Compound & Space group & Case & Method & Remark & Result \\
\hline
Cd3 S1 Te2(11$\bar{2}$0) surface & P3m1, #156 & 11.1 Å thick film & Stillinger-Weber (force field) & - & surface energy 0.61 J m⁻² \\
MnN & I4/m & - & MACE-MPA-0 (machine-learned potential) & - & E$_f$ -0.30 eV atom⁻¹ \\
Ca4 F5 H3 & Pm, #6 & - & DFT (PBEsol) & - & volume 11.9 Å3/atom \\
S1 Ti3 & Cmcm, #63 & P$_\text{S}$ center, 1/6 substitution & HSE06 hybrid DFT & - & average DOS within approximately ±0.4 eV of the Fermi level 0.438 states/eV per atom \\
Bi3 Mg4 & I$\bar{4}$3d, #220 & neutral Mg$_\text{Bi}$ center, 28-atom host supercell, Bi-rich regime & r2SCAN meta-GGA & - & E$_f$ 0.94 eV \\
Cl3 Ga1 & - & atomically thin sheet & r2SCAN meta-GGA & - & E$_{vac}$ − E$_{VBM}$ 8.31 eV \\
S1 Te3 Zn4 & R3m, #160 & neutral v$_\text{Zn}$ center (site 4 of 4), 32-atom supercell, referenced to the pure elements & DFT (PBEsol) & doubtful & E$_f$ 2.12 eV \\
N7 Nb4 Ta3 & I4/mmm, #139 & - & PET-OMAD-S (machine-learned potential) & - & G$_{VRH}$ 136.6 GPa; Young's modulus (Voigt–Reuss–Hill average) 357.1 GPa; elastic stiffness constant C$_{11}$ 488.6 GPa; elastic stiffness constant C$_{12}$ 334.8 GPa; elastic stiffness constant C$_{13}$ 139.4 GPa; elastic stiffness constant C$_{33}$ 577.2 GPa \\
B1 Hf2 N4 Zr3 & C2/m, #12 & - & r2SCAN meta-GGA & - & average DOS within approximately ±0.4 eV of the Fermi level 0.253 states/eV per atom; ΔH$_{mix}$ relative to Hf$_5$BN$_4$ (I4/m) and Zr$_5$BN$_4$ (I4/m) -0.191 meV per atom \\
Li3 O4 U1(1 0 0) surface & I4/mmm, #139 & 4.4 Å thick film & MACE-MPA-0 (machine-learned potential) & - & surface energy 0.41 J m⁻² \\
Pb5 S6 Sn1(1 1 0) surface & P2/m, #10 & 7.2 Å thick film & DFT (PBEsol) & - & theoretical E$_g$ 0.91 eV \\
Te1 Zr1 & P4/nmm, #129 & atomically thin sheet, 1L & rVV10 & - & cleavage energy E$_{cl}$ 0.59 J m⁻² \\
F6 Li1 Pd1 Rb1 & P312, #149 & - & WC & - & elastic stiffness constant C$_{33}$ 45.81 GPa; elastic stiffness constant C$_{44}$ 14.16 GPa; Poisson's ratio (Hill) 0.320; polycrystalline longitudinal elastic wave velocity v$_l$ 3.579 km s⁻¹; transverse wave speed c$_T$ in a polycrystalline solid 1.843 km s⁻¹; Debye temperature (elastic) 242.1 K \\
CaPt2O4 & P42/mmc & Sb substituting for Pt, 1 in 8 & r2SCAN meta-GGA & - & average DOS within approximately ±0.4 eV of the Fermi level 0.524 states/eV per atom \\
Br1 Cl3 Ta1 & C2/m, #12 & - & r2SCAN+D3(BJ) & - & effective mass of electrons 2.16 mₑ \\
Bi3 O1 Se3 & P6$_3$/m, #176 & F$_\text{O}$ center, 1/4 substitution & r2SCAN meta-GGA & doubtful & average DOS within approximately ±0.4 eV of the Fermi level 0.378 states/eV per atom \\
Cd2 S1 Se1 & I$\bar{4}$2d, #122 & neutral Se$_\text{S}$ center, supercell size: 40 atoms & DFT-LDA & - & theoretical largest energy gap near the Fermi level 0.581 eV; theoretical energy gap between occupied and unoccupied states 0.581 eV \\
As1 C1 Sb2 Zr4(11$\bar{2}$0) surface & P$\bar{3}$m1, #164 & 5.4 Å thick film & HSE06 hybrid DFT & - & theoretical E$_g$ 0.00 eV \\
Pd13 Te3 & Fd$\bar{3}$m, #227 & Cu$_\text{Pd}$ center (next to 1 Te), 1/26 substitution & HISS & - & average DOS within approximately ±0.4 eV of the Fermi level 0.393 states/eV per atom \\
Mg1 Si1 Sr1(1 0 0) surface & Pnma, #62 & 15.5 Å thick film & r2SCAN meta-GGA & - & E$_{vac}$ − E$_{VBM}$ 4.28 eV \\
tetragonal YC$_2$(0 0 1) surface & - & 6.1 Å thick film & r2SCAN meta-GGA & - & average DOS within approximately ±0.2 eV of the Fermi level 0.281 states/eV per atom \\
YZr3 & P63/mmc & (0001) surface, 10.4 Å film & r2SCAN meta-GGA & - & surface energy 1.50 J m⁻² \\
Sr2Sn3O8 & C2/m & - & DFT (PBEsol) & - & theoretical E$_g$ 2.43 eV \\
Ag3 Ba1 Sb2 & P$\bar{1}$, #2 & neutral v$_\text{Sb}$ center (5-fold site), supercell size: 24 atoms & DFT (PBEsol) & - & average DOS within approximately ±0.4 eV of the Fermi level 0.280 states/eV per atom \\